## cubic GaAs, H interstitial paired with an As vacancy, charge +1, spin 1/2, about Cs symmetry, nucleus: As with 4 Ga at 2.45 Å, 6.22 Å from the atom with the most spin
HSE06 results
remark: this charge is never the stable one; the isotropic part lacks core polarization; in a test radical the isotropic part was over 25% off the all-electron value
smallest-magnitude principal value of the ⁷⁵As hyperfine tensor: 47.4 MHz
⁷⁵As principal hyperfine coupling constant of intermediate magnitude: 48.7 MHz
largest-magnitude principal value of the ⁷⁵As hyperfine tensor: 64.2 MHz

## bixbyite In₂O₃ in #206, Cu at the In position, charge +1, spin 3/2, on the In site with 6 O at a mean 2.18 Å, about C1 symmetry, nucleus: O with 1 Cu at 2.01 Å and 3 In at 2.17 to 2.23 Å, 2.01 Å from the atom with the most spin, mean of 2 alike
HSE06 results
remark: the ground state is unsure
isotropic ¹⁷O hyperfine constant A_iso: -17.0 MHz
anisotropic part b of the ¹⁷O hyperfine interaction (A∥ = a_iso + 2b): -10.2 MHz
¹⁷O C_Q: -3.73 MHz
EFG asymmetry parameter η: 0.51
N↑ − N↓ in the atom's Voronoi cell: 0.181 electrons
PAW-sphere s spin population of the atom: 0.007 electrons

## SiBr₂Cl₂(ads) → SiBrCl₂(ads) + Br(ads) on Si-terminated tetragonal MoSi₂(112)
r2SCAN+rVV10//rev-vdW-DF2 results
remark: the same calculation in rev-vdW-DF2 missed its lab check
E_TS − E_IS, with the adsorbed reactant as initial state: 0.54 eV
TS energy vs. gas-phase reactant: 0.03 eV

## lithium–copper neutral-atom pair in isolation, lowest-energy state found, classical scattering from the repulsive branch, as a function of c.m. collision energy
scalar-relativistic LDA results
remark: not checked against measurements
σ_m at 100 eV: 1.46 Å²
σ_m at 300 eV: 0.751 Å²
σ_m at 1000 eV: 0.307 Å²
σ_m at 3000 eV: 0.119 Å²

## amorphous In-Ga-Zn oxide (In:Ga:Zn = 4:1:1), O atom (of those within 4 Å) whose 1s level changes most at an O vacancy (charge 0)
HSE06 on r2SCAN geometries results
remark: such values missed their lab check; a learned potential made the glass; some sites may ionize in a larger cell; some sites aren't minima in HSE06; some sites include a lasting rearrangement of the glass
mean abs(C_Q) of ¹⁷O over 12 sites: 3.72 MHz
unsigned ¹⁷O QCC (C_Q), min. over 12 sites: 1.13 MHz
highest absolute value of C_Q(¹⁷O) across 12 sites: 5.94 MHz
1σ width of the distribution of oxygen-17 quadrupolar coupling (C_Q) magnitudes over 12 sites: 1.50 MHz

## interstitial hydrogen in amorphous InGaZnO₄, realization no. 2 of the 168-atom cell
DD-PBE0 + transition-state theory with r2SCAN prefactors results
remark: a learned potential made the glass; the activation energy is too high, to judge by measurements
activation energy of the defect diffusion coefficient, charge +1, 100–400 °C: 1.09 eV
log D_0 (base 10, D_0 in cm²/s) from the Arrhenius relation D = D_0 exp(-E_a/kT), q = +1, 100 to 400 °C: -1.8

## SiCl₄* dissociation to SiCl₃* + Cl* at the (0001) surface of ruthenium
harmonic transition-state theory on rev-vdW-DF2 results
remark: this method missed its lab check on barriers
log10 of the rate constant of the forward reaction in s⁻¹ at 200 °C: 10.2
log10 of the rate constant of the forward reaction in s⁻¹ at 300 °C: 10.7
log10 of the rate constant of the forward reaction in s⁻¹ at 400 °C: 11.1
log10 of the site-normalized backward rate constant in s⁻¹ at unit coverages, 300 °C: -10.5
log10 of the reactive sticking coefficient at 300 °C: -0.4

## gaseous Si(tBu)Cl3, name: (tert-butyl)trichlorosilane
ωB97X-D3(BJ) results
central atom–ligand distance d(Si–C): 1.863 Å
central atom–ligand distance d(Si–Cl): 2.039 Å
angle subtended at Si by C and Cl: 111 °
Cl–Si–Cl angle: 108 °

## wurtzite AlN, Hf interstitial, lowest-energy state along the hop path
PBEsol results
remark: a rival form or path lies close; not checked against measurements
lowest eigenvalue of the elastic dipole tensor in charge state +2, with the Fermi level at the VBM (positive for lattice expansion): 21.0 eV
elastic dipole tensor, middle principal component, q = +2, E_F at VBM, positive if the defect expands the lattice: 21.5 eV
P_max(q = +2, E_F = E_VBM), largest eigenvalue of the elastic dipole tensor (positive = expansion): 40.9 eV

## cadmium–lutetium neutral-atom pair in isolation, energies in the center-of-mass system, collision at zero impact parameter, lowest state found
scalar-relativistic r2SCAN results
remark: not checked against measurements
classical turning point at 1 eV: 2.368 Å
classical turning point at 3 eV: 2.131 Å
classical turning point at 10 eV: 1.801 Å
classical turning point at 30 eV: 1.506 Å
classical turning point at 100 eV: 1.206 Å
classical turning point at 300 eV: 0.957 Å

## pristine TiN(100), HfCl4 adsorbed on a full inhibitor layer of bis(dimethylamino)dimethylsilane (bound by SiMe2(NMe2)2 → SiC4H12N* + C2H6N*; 1.1 per nm²), supercell area of 1.78 nm²
optB88-vdW//r2SCAN+rVV10 results
remark: not checked against measurements; its electronic state is in doubt
molecular adsorption energy (negative if bound): -2.73 eV

## the gas-phase reaction Ge(nPr)Cl3 → GeHCl3 + propene
ωB97M-V//PBE0-D3(BJ) results
remark: not checked against measurements
enthalpy of activation at 298 K (one step): 328.0 kJ mol⁻¹
Gibbs activation energy of the one-step reaction at 298 K and 1 bar: 330 kJ mol⁻¹
Gibbs activation energy of the one-step reaction at 500 K and 1 bar: 330 kJ mol⁻¹
Gibbs activation energy of the one-step reaction at 700 K and 1 bar: 329 kJ mol⁻¹